Calculated properties

r2SCAN meta-GGA run on Ba2Ag(PO4)2 (C2/m) finished: E(VB) − E(VB−1) in the spin channel of the valence-band maximum = 0.72 eV
r2SCAN+U run on CrGeNbO6 (P42nm) finished: B0 = 233 GPa
r2SCAN+rVV10 run on VBr3F6 (P-1) finished: minimum V–F interatomic distance = 1.74 Å, minimum Br–F interatomic distance = 2.28 Å, shortest Br–Br distance = 2.31 Å
r2SCAN+rVV10 shifted to the HSE06 gap run on GaAsS4 (P2_1/c) finished: optical absorption edge at 1 μm⁻¹ (direct transitions only) = 3.20 eV, computed energy difference ΔE (absorption onset minus band gap) = 0.41 eV, optical absorption edge at 10 μm⁻¹ (direct transitions only) = 3.50 eV, absorption coefficient at 589 nm from direct transitions = 0.00 per μm, maximum theoretical PV efficiency for a 0.5-micrometer-thick absorber (direct absorption only) = 2.9 %
r2SCAN+U run on NaNi2IO6 (R3) finished: formation energy relative to the convex hull = 0.0 meV/atom, density = 5.42 g/cm^3, formation energy with SOC = -1.041 eV per atom
r2SCAN+U run on SrMnO3 (P63mc) finished: me* (∥ ab) = 5.3 m₀, electron effective mass along c = 2.2 m₀
r2SCAN meta-GGA run on Ag-In-Al compound Ag8InAl2 (P-1) finished: cell volume per atom = 17.8 A^3/atom
r2SCAN meta-GGA run on Zr-Ti-Fe compound ZrTiFe (Imma) finished: optical reflectivity R at 450 nm = 53 %, optical reflectivity R at 550 nm = 60 %, optical reflectivity R at 633 nm = 60 %, optical reflectivity R at 650 nm = 60 %